Hf4Ni3Cu in Pm was studied in OFR2, where its theoretical band gap equals 0.00 eV.

Cs2AgCl in Cmcm was studied in MACE-MPA-0 (machine-learned potential), where its formation energy equals -1.01 eV per atom.

A neutral Mg vacancy defect (Vac_Mg) (site 2 of 2) in monoclinic Mg3MoN4 in C2/m, monoclinic (48-atom cell) was studied in OFR2 (remark: doubtful: the moment doesn't fit the electron count, so bands are partly filled on this k-mesh), where its net spin moment of the cell equals 1.778 μB and its largest spin moment on one atom equals 0.256 μB.

Within MACE-MPA-0 (machine-learned potential), monoclinic HfTa2WC4 in P2/m, monoclinic is found to have a volume of 11.2 Å³ per atom.

Neutral interstitial Ba (Ba_i) in tetragonal Ba8Bi5Se in I-4, tetragonal (28-atom cell, from the pure elements) was studied in LDA (remark: doubtful: it includes the strain energy of another functional's geometry), where its formation energy equals -0.90 eV.

In replacing Pb (In_Pb) (5-fold site) in orthorhombic Pb3CdS4 in Imm2, orthorhombic (1 in 9) was studied in HSE (remark: doubtful: the moment doesn't fit the electron count, so bands are partly filled on this k-mesh), where its theoretical widest gap near the Fermi level equals 0.784 eV, its theoretical gap between filled and empty levels equals 0.000 eV, its net spin moment of the cell equals 0.750 μB and its largest spin moment on one atom equals 0.159 μB.

A neutral Se vacancy (next to 3 Ga and 3 In) in In4GaTe3Se2 in Cm (30-atom cell, from the pure elements) was studied in SevenNet-l3i5 (machine-learned potential), where its formation energy equals 1.22 eV.

Within HSE03, the (010) surface of Ag2H2F5 in Immm (4.8 Å film) is found to have a density of states within about 0.2 eV of the Fermi level of 0.435 states/eV per atom.

Within r²SCAN, I substituting for S in Mg2SSe in I-42d (25% I) is found to have a net spin moment of the cell of 1 μB and a largest spin moment on one atom of 0.055 μB.

Au replacing Ta (Au_Ta) (site 1 of 2) in monoclinic tantalum triselenide in P21/m, monoclinic (1 in 12) was studied in rVV10, where its density of states within about 0.4 eV of the Fermi level equals 0.289 states/eV per atom.

Within GGA-PBEsol, LuAlF6 in Fm-3m (remark: doubtful) is found to have a hole mass (harmonic mean over directions) of 5.753 m_e.

Within N12, a (100) slab of orthorhombic LiFeN in Pmn21, orthorhombic (7.1 Å film) is found to have a density of states within about 0.2 eV of the Fermi level of 0.383 states/eV per atom, a spin polarisation near the Fermi level of -23.98 % and a largest spin moment on one atom of 1.818 μB.